Simulation summary

crystal	case	theory	remark	result
bare W(110)	HfCl4 adsorbed on a full inhibitor layer of (dimethylamino)dimethyl(octyl)silane (bound by SiMe2(nOct)(NMe2) → SiC11H26N* + CH3*; 1.3 per nm²), less one molecule per cell,, 1.48 nm² cell, gas at 10 Pa	transition-state theory on optB88-vdW//r2SCAN+rVV10	not checked against measurements; with estimated vibrations	common logarithm of the fraction of sites occupied by the intact molecule at equilibrium at 250 °C, disregarding reactions 0.0
a-Si3N4 (F: 4.3 nm⁻², NH: 4.3 nm⁻²)	aniline adsorbed, lateral cell area 1.16 nm², under 10 Pa of gas	transition-state theory on optB88-vdW//r2SCAN+rVV10	not checked against measurements; one patch of a glass that a learned potential made; the slab has a lower form	common logarithm of the fraction of sites occupied by the intact molecule at equilibrium at 250 °C, disregarding reactions -5.8
amorphous Ta2O5 with 4.7×10¹⁴ OH/cm²	Mo(CO)6 adsorbed, lateral cell area 1.27 nm², under 10 Pa of gas	transition-state theory on ωB97M-V//r2SCAN+rVV10	not checked against measurements; one patch of a glass that a learned potential made; the slab has a lower form	common logarithm of the fraction of sites occupied by the intact molecule at equilibrium at 250 °C, disregarding reactions -5.9
amorphous SiO2 with 4.1×10¹⁴ OH/cm²	MoCl5 adsorbed on a full inhibitor layer of trimethoxy(phenyl)silane (bound by SiPh(OMe)3 + H* → SiC8H11O2* + CH4O; 2.1 per nm²), lateral cell area 1.45 nm², under 10 Pa of gas	transition-state theory on r2SCAN+rVV10	not checked against measurements; one patch of a glass that a learned potential made; the slab has a lower form; with estimated vibrations	common logarithm of the fraction of sites occupied by the intact molecule at equilibrium at 400 °C, disregarding reactions -8.5
amorphous HfO2 with 6.7×10¹⁴ OH/cm²	tetrakis(dimethylamido)hafnium adsorbed on a full inhibitor layer of acetylacetone (enol) (bound by Hacac + OH* → C5H7O2* + H2O; 3.3 per nm²), lateral cell area 1.19 nm², under 10 Pa of gas	transition-state theory on HSE06-D3(BJ)//r2SCAN+rVV10	not checked against measurements; one patch of a glass that a learned potential made; with estimated vibrations	common logarithm of the fraction of sites occupied by the intact molecule at equilibrium at 250 °C, disregarding reactions -8.3
a-WO3 surface (4.1 OH nm⁻²) representing the native oxide of tungsten	tetraisopropoxohafnium adsorbed, lateral cell area 1.46 nm², under 10 Pa of gas	transition-state theory on ωB97M-V//r2SCAN+rVV10	not checked against measurements; one patch of a glass that a learned potential made	common logarithm of the fraction of sites occupied by the intact molecule at equilibrium at 250 °C, disregarding reactions 0.0
bare Ru(0001)	bis(2,4-dimethylpentadienyl)ruthenium adsorbed on a full inhibitor layer of (dimethylamino)trimethylsilane (bound by SiMe3(NMe2) → SiC5H14N* + ½ H2; 1.9 per nm²), less one molecule per cell,, 1.57 nm² cell, gas at 10 Pa	transition-state theory on optB88-vdW//r2SCAN+rVV10	not checked against measurements; the inhibitors move aside, over an unknown barrier; with estimated vibrations	common logarithm of the fraction of sites occupied by the intact molecule at equilibrium at 250 °C, disregarding reactions 0.0
amorphous Al2O3 with 7.2×10¹⁴ OH/cm²	MoO2Cl2 adsorbed on a full inhibitor layer of (diethylamino)trimethylsilane (bound by SiMe3(NEt2) + H* → SiC3H9* + C4H11N; 2.7 per nm²), lateral cell area 1.11 nm², under 10 Pa of gas	transition-state theory on rev-vdW-DF2//r2SCAN+rVV10	not checked against measurements; one patch of a glass that a learned potential made; the slab has a lower form; with estimated vibrations	common logarithm of the fraction of sites occupied by the intact molecule at equilibrium at 400 °C, disregarding reactions -11.4
hydroxylated ZrO2(-111) in the monoclinic phase, with 4.5 bridging OH/nm²	tetrakis(dimethylamido)hafnium adsorbed on a full inhibitor layer of bis(dimethylamino)dimethylsilane (bound by SiMe2(NMe2)2 + H* → SiC4H12N* + C2H7N; 2.3 per nm²), less one molecule per cell,, lateral cell area 1.33 nm², under 10 Pa of gas	transition-state theory on optB88-vdW//r2SCAN+rVV10	not checked against measurements; with estimated vibrations	common logarithm of the fraction of sites occupied by the intact molecule at equilibrium at 250 °C, disregarding reactions -3.0
clean TiN (100) facet	bis(cyclopentadienyl)ruthenium adsorbed on a full inhibitor layer of acetylacetone (enol) (bound by Hacac → C5H7O2* + ½ H2; 3.4 per nm²), lateral cell area 1.78 nm², under 10 Pa of gas	transition-state theory on rev-vdW-DF2//r2SCAN+rVV10	not checked against measurements; with estimated vibrations	common logarithm of the fraction of sites occupied by the intact molecule at equilibrium at 250 °C, disregarding reactions -8.3
amorphous TiO2 with 4.1 OH per nm²	tricarbonyl(trimethylenemethane)ruthenium adsorbed on a full inhibitor layer of acetic acid (bound by AcOH + OH* → C2H3O2* + H2O; 4.1 per nm²), 1.46 nm² cell, gas at 10 Pa	transition-state theory on r2SCAN+rVV10	not checked against measurements; one patch of a glass that a learned potential made; with estimated vibrations	common logarithm of the fraction of sites occupied by the intact molecule at equilibrium at 250 °C, disregarding reactions -6.9
hydroxylated hexagonal La2O3(0001) slab with a surface OH concentration of 10.0 nm⁻²	HfCl4 adsorbed, lateral cell area 1.20 nm², under 10 Pa of gas	transition-state theory on optB88-vdW//r2SCAN+rVV10	not checked against measurements; includes a rearrangement of the surface; the slab has a lower form; the surface has many forms, and lower ones may exist	common logarithm of the fraction of sites occupied by the intact molecule at equilibrium at 250 °C, disregarding reactions 0.0
AlN(0001) with 75% of the surface Al atoms bearing NH2 and 25% bearing NH3	(ethylcyclopentadienyl)(pyrrolyl)ruthenium adsorbed, lateral cell area 1.00 nm², under 10 Pa of gas	transition-state theory on rev-vdW-DF2//r2SCAN+rVV10	not checked against measurements; the polar slab has an unscreened field	common logarithm of the fraction of sites occupied by the intact molecule at equilibrium at 250 °C, disregarding reactions -7.8
clean Mo(110)	bis(ethylcyclopentadienyl)ruthenium adsorbed on a full inhibitor layer of acetic acid (bound by AcOH → C2H3O* + O* + ½ H2; 3.9 per nm²), less one molecule per cell,, lateral cell area 1.54 nm², under 10 Pa of gas	transition-state theory on optB88-vdW//r2SCAN+rVV10	not checked against measurements; with estimated vibrations	common logarithm of the fraction of sites occupied by the intact molecule at equilibrium at 250 °C, disregarding reactions -2.0
H-capped germanium (100)-(2×1) surface, one H on each atom of the dimers	(dimethylamino)trimethylsilane adsorbed, lateral cell area 1.28 nm², under 10 Pa of gas	transition-state theory on r2SCAN+rVV10	not checked against measurements	common logarithm of the fraction of sites occupied by the intact molecule at equilibrium at 250 °C, disregarding reactions -9.1
bare Co(0001)	Hf(NO3)4 adsorbed, 0.84 nm² cell, gas at 10 Pa	transition-state theory on optB88-vdW//r2SCAN+rVV10	not checked against measurements; a lower, reacted state exists	common logarithm of the fraction of sites occupied by the intact molecule at equilibrium at 250 °C, disregarding reactions 0.0
Cl-capped silicon (100)-(2×1) surface, one Cl on each atom of the dimers	B2H6 adsorbed, lateral cell area 1.18 nm², under 10 Pa of gas	transition-state theory on r2SCAN+rVV10	not checked against measurements	common logarithm of the fraction of sites occupied by the intact molecule at equilibrium at 250 °C, disregarding reactions -8.8
bare C54-TiSi2(001)	HfCl4 adsorbed on a full inhibitor layer of aniline (bound by aniline → C6H6N* + H*; 4.5 per nm²), less one molecule per cell,, 1.57 nm² cell, gas at 10 Pa	transition-state theory on rev-vdW-DF2//r2SCAN+rVV10	not checked against measurements; the slab has a lower form; with estimated vibrations	common logarithm of the fraction of sites occupied by the intact molecule at equilibrium at 250 °C, disregarding reactions -9.2
clean Cu(111)	tricarbonyl(trimethylenemethane)ruthenium adsorbed on a full inhibitor layer of pivalic acid (bound by tBuCOOH → C5H9O2* + ½ H2; 3.4 per nm²), lateral cell area 1.48 nm², under 10 Pa of gas	transition-state theory on r2SCAN+rVV10	not checked against measurements; with estimated vibrations	common logarithm of the fraction of sites occupied by the intact molecule at equilibrium at 250 °C, disregarding reactions -10.1